Computed values

B2* → 2 B* on Ru(0001) / rev-vdW-DF2 (remark: not checked against measurements) / reaction energy at infinite separation of the adsorbed species: 0.08 eV
the reaction Si(CH3)2(OC(CH3)(CHC(CH3)(O)))* → Si(CH3)(OC(CH3)(CHC(CH3)(O)))* + CH3* on Mo(110) / r2SCAN+rVV10//rev-vdW-DF2 (remark: not checked against measurements) / reaction energy at infinite separation of the adsorbed species: -0.47 eV
the reaction SiCl2* → SiCl* + Cl* on Si-terminated MnP-type RhSi(011) (axes b < a < c) / optB88-vdW//rev-vdW-DF2 (remark: not checked against measurements) / reaction energy at infinite separation of the adsorbed species: -0.05 eV
the reaction AlH2(N(CH3)3)* → AlH(N(CH3)3)* + H* on Co(0001) / optB88-vdW//rev-vdW-DF2 (remark: this method puts whole depositions too far uphill) / reaction energy at infinite separation of the adsorbed species: -0.09 eV
bare W(110) slab, reaction MoO2Cl2 → MoO2Cl* + Cl* at a full inhibitor layer of bis(dimethylamino)dimethylsilane (bound by SiMe2(NMe2)2 → SiC4H12N* + C2H6N*; 1.3 per nm²), 1.48 nm² cell / rev-vdW-DF2//r2SCAN+rVV10 (remark: not checked against measurements; other bonds change too) / E(adsorbed products) − E(separated reactants): -3.83 eV
a-Si₃N₄ with 4.3 F/nm² and 4.3 NH/nm², reaction F* + Hf(NMe2)4 → NMe2* + HfF(NMe2)3 (Hf(NMe2)4 = tetrakis(dimethylamido)hafnium), 1.16 nm² cell / rev-vdW-DF2//r2SCAN+rVV10 (remark: not checked against measurements; its edge-sharing tetrahedra may be unusually reactive; one patch of a glass that a learned potential made; the gaseous product is hardly bound there; the slab has a lower form) / E(adsorbed products) − E(separated reactants): -0.25 eV
Al(CH₃)₃* + RhCl₃* → Al(CH₃)₃Cl* + RhCl₂* on RhAl(110) (Al/Rh termination) / rev-vdW-DF2 (remark: this method puts whole depositions too far uphill; a pose with a barely broken bond is lower) / reaction energy at infinite separation of the adsorbed species: -0.42 eV
bare Cu(111) slab, reaction SiH3(NiPr2) → C6H16NSi* + H* (by C-H scission; SiH3(NiPr2) = (diisopropylamino)silane), 0.88 nm² cell / rev-vdW-DF2//r2SCAN+rVV10 (remark: not checked against measurements) / E(adsorbed products) − E(separated reactants): 0.14 eV
amorphous SiO₂ with 4.1 OH per 100 Å² of surface, reaction [C6H4N3]* + HfCl4 → Cl* + [C6H4N3]HfCl3 at a full inhibitor layer of benzotriazole (bound by benzotriazole + OH* → C6H4N3* + H2O; 2.1 per nm²), 1.45 nm² cell / rev-vdW-DF2//r2SCAN+rVV10 (remark: not checked against measurements; one patch of a glass that a learned potential made; the slab has a lower form) / E(adsorbed products) − E(separated reactants): 0.08 eV / reaction energy between isolated reactants and isolated products: 0.61 eV
amorphous Si₃₆N₂₂C₂₈H₅₄ (SiCN:H, [H] = 39 at.%), reaction Si-H + H2 → Si-H + H2 of one molecule with one Si-H bond, at one 1.49 Å bond picked for a low transition state, with the attacked Si bonded to 1 H, 2 N and 1 C, and the leaving H to 1 Si / r2SCAN on r2SCAN+rVV10 geometries (remark: the same calculation in r2SCAN+rVV10 missed its lab check on reaction energies; the glass is a bond-switching model; an exchange, so it measures only a rearrangement of the glass) / final-state energy relative to the free reactant molecule and pristine glass (by-product in the gas phase, negative if exoergic): 0.00 eV
bare (100) face of TiN, reaction SiMe2(tBu)(NMe2) → C8H20NSi* + H* (by C-H scission, on the surface's metal atoms; SiMe2(tBu)(NMe2) = (tert-butyl)(dimethylamino)dimethylsilane), 1.16 nm² cell / rev-vdW-DF2//r2SCAN+rVV10 (remark: not checked against measurements) / E(adsorbed products) − E(separated reactants): 0.01 eV
the reaction Ni(CH2CHCH2)(Cp)* + O* → Ni(CH2CHCH)(Cp)* + OH* on Ni(111) / RPBE//rev-vdW-DF2 (remark: this method puts whole depositions too far uphill) / reaction energy at infinite separation of the adsorbed species: -1.02 eV
SiF₂I_ad → SiF₂_ad + I_ad on δ-Ni₂Si (100) (Ni-terminated, axes b < a < c) / r2SCAN+rVV10//rev-vdW-DF2 (remark: not checked against measurements; a bond is so stretched that an adsorbate may be little more than its pieces) / reaction energy at infinite separation of the adsorbed species: -0.17 eV
surface reaction CH₃C(CH)NC_ads → CH₃CCH_ads + CN_ads at the Ni/Si-terminated (111) surface of NiSi / r2SCAN+rVV10//rev-vdW-DF2 (remark: not checked against measurements; the surface itself rearranges) / reaction energy at infinite separation of the adsorbed species: -0.40 eV
amorphous HfO₂ with 6.7 OH per 100 Å² of surface, reaction GeH4 → GeH3* + H*, 1.19 nm² cell / rev-vdW-DF2//r2SCAN+rVV10 (remark: not checked against measurements; one patch of a glass that a learned potential made; the product is barely a minimum) / E(adsorbed products) − E(separated reactants): 1.12 eV
chlorine transfer from adsorbed bis(cyclopentadienyl)scandium chloride to adsorbed AlH(CH₃)₂ giving surface-bound ScCp2 and AlH(CH₃)₂Cl on Al₃Sc(111) terminated by aluminum and scandium / optB88-vdW//rev-vdW-DF2 (remark: this method puts whole depositions too far uphill) / reaction energy at infinite separation of the adsorbed species: 0.12 eV
the reaction RuHCl3* → RuCl3* + H* on Al-terminated RuAl(100) / r2SCAN+rVV10//rev-vdW-DF2 (remark: this method puts whole depositions too far uphill; a bond is so stretched that an adsorbate may be little more than its pieces) / reaction energy at infinite separation of the adsorbed species: 1.12 eV
SiN* → N* + Si* on Si-terminated tetragonal MoSi₂(112) / rev-vdW-DF2 (remark: not checked against measurements; the surface itself rearranges) / reaction energy at infinite separation of the adsorbed species: 0.04 eV
H-terminated Si(110) (one H per surface Si atom), etch step (*Si)(*SiH)2SiH + H(g) → (*SiH)2SiH2 + *Si• (H• breaking the Si-Si back bond), 1.25 nm² cell / HSE06-D3(BJ)//r2SCAN+rVV10 (remark: not checked against measurements) / energy of the product state with respect to the non-interacting reactants: -0.87 eV
4H-SiC(0001̄) with single-bilayer steps and hydrogen passivation everywhere but the reaction site, reaction N2(g) → N2* (addition to dangling bonds; one N atom bonds to each site) at an atom of a step's edge and the lower terrace's nearest (bare Si and bare C), 2.62 nm² cell / rev-vdW-DF2//r2SCAN+rVV10 (remark: not checked against measurements) / overall reaction energy, from the separated reactants to the product: -0.82 eV
surface reaction CH₂OH_ads → CH₂_ads + OH_ads at the Co/Si-terminated (100) surface of CoSi / r2SCAN+rVV10//rev-vdW-DF2 (remark: not checked against measurements; the energy of spin polarization is rev-vdW-DF2's; the slab's lower magnetic state isn't used) / reaction energy at infinite separation of the adsorbed species: -1.00 eV
elementary step COH* → CO* + H* on the Si-terminated (011) surface of PtSi (axes b < a < c) / r2SCAN+rVV10//rev-vdW-DF2 (remark: not checked against measurements; the surface itself rearranges) / reaction energy at infinite separation of the adsorbed species: -1.20 eV
acac ligand loss from Al(C₂H₅)(acac)* to give Al(C₂H₅)* and acac* on NiAl(110) with Al/Ni termination, acac: acetylacetonate / RPBE//rev-vdW-DF2 (remark: this method puts whole depositions too far uphill) / reaction energy at infinite separation of the adsorbed species: 0.79 eV
the reaction TiBr* + H* → Ti* + HBr* on Si-terminated C54-TiSi2(111) / RPBE//rev-vdW-DF2 (remark: this method puts whole depositions too far uphill) / reaction energy at infinite separation of the adsorbed species: 2.12 eV